## CsCd2 [Imma]
r2SCAN results
unscreened plasma energy of free electrons: 2.87 eV
least unscreened plasma energy over polarisations: 2.54 eV
lowest plasmon: 6.31 eV
sunlight absorbed by an opaque piece: 48 %
daylight through a 10 nm film: 35 %
width of hyperbolic range: 0.00 eV

## BaRhPF [P4/nmm]
r2SCAN results
nearest neighbours (Rh–P): 2.36 Å
nearest neighbours (Ba–F): 2.61 Å

## Ti2Fe2Ru2GaAl [P-4m2]
r2SCAN results
density: 7.85 g/cm³

## MoCl5 [P-1]
r2SCAN+U+rVV10 results
hole mass (at 10° from [110]): 2.5 m_e
hole mass (at 7° from the normal to the ab plane): 3.3 m_e
hole mass (at 4° from [1−10]): 11 m_e

## K2ErSbTe4 [P2/m]
r2SCAN+rVV10 results
energy of formation: -1.1 eV/atom

## La2Ni4Ge3P [P4mm]
r2SCAN results
elastic constant (C11): 216 GPa
elastic constant (C12): 68.2 GPa
elastic constant (C13): 80.6 GPa
elastic constant (C33): 147 GPa
elastic constant (C44): 60.1 GPa
elastic constant (C66): 47.1 GPa

## Ti4Co3 [R-3]
r2SCAN results
states at the Fermi level per eV per atom of its element (Ti 3d): 0.88
states at the Fermi level per eV per atom of its element (Co 3d): 0.24

## AgCu(BF4)2 [P-3m1]
r2SCAN results
mean Bader charge (Ag): 0.86 e
mean Bader charge (Cu): 0.89 e
mean Bader charge (B): 2.52 e
mean Bader charge (F): -0.85 e

## BaNi(CO3)2 [R-3]
r2SCAN+U results
nearest neighbours (C–O): 1.29 Å
nearest neighbours (Ni–O): 2.06 Å
nearest neighbours (Ba–O): 2.72 Å

## CaFeAs2O7 [P2_1/c]
r2SCAN+U results
mean Bader basin volume (Ca): 12.1 Å³
mean Bader basin volume (Fe): 11.4 Å³
mean Bader basin volume (As): 7.7 Å³
mean Bader basin volume (O): 15.6 Å³

## Cs2CaNb2O7 [I4/mmm]
r2SCAN results
energy above hull: 38 meV/atom
cohesive energy: 5.81 eV/atom
density: 5.21 g/cm³

## K4Pa3NbO12 [Im-3m]
r2SCAN with spin–orbit coupling results
valence spin splitting: 0.00 meV
valence spin splitting coefficient α: 0.00 eV Å
conduction spin splitting: 0.00 meV
conduction spin splitting coefficient α: 0.00 eV Å

## Sr2Ag2TeSeF2 [P4mm]
r2SCAN results
bulk over shear modulus: 2.12
longitudinal sound speed: 3.82 km/s
transverse sound speed: 2.06 km/s
mean sound speed: 2.30 km/s
Debye temperature: 246 K
minimum lattice thermal conductivity: 0.57 W/(m K)

## MnCo2Sn3 [Cmmm]
r2SCAN results
computed band gap: 0.0 eV

## Sr2HgO2Br2 [C2/m]
r2SCAN results
quadrupole coupling size (O): 7.74 MHz
highest NQR line (O): 2.32 MHz
field gradient Vzz (Br): -1.50 ×10²¹ V/m²
field gradient's asymmetry (Br): 0.68
quadrupole coupling size (Br): 11.2 MHz
highest NQR line (Br): 6.03 MHz

## BaMo3Te3 [P63/m]
r2SCAN+rVV10 results
permittivity at 633 nm (ε1): 16
permittivity at 633 nm (ε2): 7.9

## ScZrRu2 [Fm-3m]
r2SCAN results
mean Bader charge (Sc): 1.52 e
mean Bader charge (Zr): 1.50 e
mean Bader charge (Ru): -1.51 e

## YMgCuAu [F-43m]
r2SCAN results
wavelength (dip in reflectance): 480 nm
reflectance (dip in reflectance): 25 %

## CaIrZnSn [Cmc2_1]
r2SCAN results
permittivity at 633 nm (ε1): -5.6
permittivity at 633 nm (ε2): 11

## Y5RhSe4 [I4/mmm]
r2SCAN results
mean Bader basin volume (Y): 16.1 Å³
mean Bader basin volume (Rh): 33.0 Å³
mean Bader basin volume (Se): 31.6 Å³

## Ca3SnBr8 [R-3m]
r2SCAN+rVV10 results
hole mass (in the ab plane): 1.3 m_e
hole mass (along c): 3.0 m_e

## Li2TiGeO5 [P4/nmm]
r2SCAN shifted to the HSE06 gap results
refractive index at 589 nm (across c): 1.83
refractive index at 589 nm (along c): 1.91

## ordered AgI0.5Br0.25Cl0.25 [I-42m]
r2SCAN+rVV10 results
field gradient Vzz (Br): -16.8 ×10²¹ V/m²
field gradient's asymmetry (Br): 0.00
quadrupole coupling size (Br): 125 MHz
highest NQR line (Br): 62.6 MHz
field gradient Vzz (Cl): -7.60 ×10²¹ V/m²
field gradient's asymmetry (Cl): 0.00

## Ti3ReRh2 [P4/mmm]
r2SCAN results
field gradient Vzz (Re): 17.4 ×10²¹ V/m²
field gradient's asymmetry (Re): 0.00
quadrupole coupling size (Re): 817 MHz
highest NQR line (Re): 245 MHz
field gradient Vzz (Rh): -5.13 ×10²¹ V/m²
field gradient's asymmetry (Rh): 0.00